Calculations on NaLiTa2S4 in P-3m1, trigonal (ε_biax = -1.5% in the (0001) plane, all other strains zero) with LDA+SOC yield an energy relative to the unstrained structure of 6.093 meV/atom and a mean in-plane stress σ_∥ (positive = tensile) of -4.256 GPa.

With rVV10, we obtain for NiO2F2 in P-1, triclinic (-1.2% axial strain in the [010] direction) an energy relative to the unstrained structure of 0.370 meV/atom and an axial stress under uniaxial loading (tensile positive) of -0.865 GPa.

With r²SCAN+SOC, we obtain for InAl2NAs2 in Imm2 (-1.5% biaxial strain in the (100) plane) an energy relative to the unstrained structure of 5.338 meV/atom and a mean in-plane stress σ_∥ (positive = tensile) of -2.921 GPa.

With PBEsol+D3(BJ), we obtain for Ba2SnPbO6 in C2/m, monoclinic (-2% axial strain in the [100] direction) an energy relative to the unstrained structure of 3.340 meV/atom and an axial stress under uniaxial loading (tensile positive) of -3.611 GPa.

Calculations on ordered Sc0.75In0.25N in I4/mmm, tetragonal (+1% axial strain in the [001] direction) with DFT-PBEsol yield an energy relative to the unstrained structure of 0.979 meV/atom and an axial stress under uniaxial loading (tensile positive) of 2.836 GPa.

With DFT (LDA), we obtain for Si in Ia-3 (+3.6% shear strain between [001] and [110]) an energy relative to the unstrained structure of 4.788 meV/atom and a τ of 2.355 GPa.

With DFT-r2SCAN, we obtain for Ba2HfZrO6 in P4/mmm, tetragonal (-2.4% (001) biaxial strain) an energy relative to the unstrained structure of 22.00 meV/atom and a mean in-plane stress σ_∥ (positive = tensile) of -10.35 GPa.

With BEEF-vdW, we obtain for PbSnSe2 in P4/mmm, tetragonal (ε_biax = +1.6% in the (001) plane, all other strains zero) an energy relative to the unstrained structure of 5.284 meV/atom and a mean in-plane stress σ_∥ (positive = tensile) of 1.719 GPa.

Calculations on CaO2 in Pna2_1, orthorhombic (-1% (001) biaxial strain) with DFT-PBEsol yield an energy relative to the unstrained structure of 1.278 meV/atom and a mean in-plane stress σ_∥ (positive = tensile) of -1.688 GPa.

With vdW-DF3-opt1, we obtain for GaAl2PAs2 in I-4m2, tetragonal (+1% axial strain in the [001] direction) an energy relative to the unstrained structure of 0.535 meV/atom and an axial stress under uniaxial loading (tensile positive) of 0.790 GPa.

With CHGNet 0.3.0+D3(BJ) (machine-learned potential), we obtain for SrBi2O4 in R-3m, rhombohedral (uniaxial ε_[11-20] = +4.5%, ε_⊥ = 0) an energy relative to the unstrained structure of 9.790 meV/atom and an axial stress under uniaxial loading (tensile positive) of 3.624 GPa.

Calculations on SC16 GaAs in Pa-3, cubic (+2.25% (111) biaxial strain) with DFT-r2SCAN yield an energy relative to the unstrained structure of 9.594 meV/atom and a mean in-plane stress σ_∥ (positive = tensile) of 3.142 GPa.